First-principles data

triclinic Nb₂S₉ (space group P-1) by r2SCAN+rVV10 -> C11 46.1 GPa, C12 16.2 GPa, C13 16.6 GPa, C22 35.5 GPa, C23 23.7 GPa, C33 38.5 GPa
Ba2Au7Ge (space group P-4m2) by r²SCAN -> E_form -0.50 eV per atom
orthorhombic Sn₂Pt₂VY (space group Pmn2₁) by r²SCAN -> C11 207 GPa, C12 87.7 GPa, C13 95.5 GPa, C22 184 GPa, C23 88.1 GPa, C33 194 GPa
orthorhombic AuCuLa₂ (space group Pmc2₁) by r²SCAN -> optical absorption per unit volume of a small spherical particle in water between 400 and 700 nm 26 μm²/μm³, optical absorption per unit volume of a small spherical particle in water between 700 and 1350 nm 4.6 μm²/μm³
trigonal WV₂Se₂S₄ (space group P3m1) by r2SCAN+rVV10 -> V-site μ_spin magnitude (incl. SOC) 0.92 Bohr magnetons, net spin magnetic moment including spin–orbit interaction 1.95 μB per formula unit
monoclinic Co₂MgY₂ (space group C2/c) by r²SCAN -> mean net atomic charge of Y from Bader analysis 1.44 e, mean net atomic charge of Mg from Bader analysis 1.20 e, mean net atomic charge of Co from Bader analysis -2.04 e
Sr2Ga2SiO7 (space group P21) by r²SCAN -> nearest-neighbour bond length d(Si–O) 1.60 Å, nearest-neighbour bond length d(Ga–O) 1.78 Å, nearest-neighbour bond length d(Sr–O) 2.48 Å
monoclinic Ag₃Pd₆Ta (space group P2₁/m) by r²SCAN -> unscreened plasma frequency 3.20 eV, rms electron group velocity at E_F 4.03 ×10⁵ m/s, ρ·λ 21.3 ×10⁻¹⁶ Ω m², plasma frequency along the direction where it is lowest 2.71 eV, plasma frequency along the direction where it is highest 3.45 eV, ρ × λ (best axis) 17.2 ×10⁻¹⁶ Ω m²
tetragonal AgCs₂HCl₆ (space group P4₂/mnm) by r2SCAN+rVV10 shifted to the HSE06 gap -> refractive index in the long-wavelength limit 2.07, optical dielectric constant 4.29, index of refraction n for 589 nm light 2.70, Δn(λ → ∞) 0.108, double refraction for 589 nm light 0.017, absorption threshold for vertical transitions at α = 1 μm⁻¹ 2.17 eV
SrPtGa (space group Pnma) by r²SCAN -> density of states at the Fermi level 0.77 per eV per atom
Sr2AuO2Cl (space group R-3m) by r²SCAN -> electron effective mass m* 0.71 m0
Ba2SeS (space group R-3m) by r2SCAN+rVV10 shifted to the HSE06 gap -> absorption threshold for vertical transitions at α = 1 μm⁻¹ 3.11 eV, theoretical energy difference ΔE (absorption onset minus band gap) 0.21 eV, absorption threshold for vertical transitions at α = 10 μm⁻¹ 3.37 eV, direct absorption coefficient at 589 nm 0.00 per μm, limiting efficiency of a 0.5-micrometre-thick solar cell based on the direct absorption spectrum 3.1 %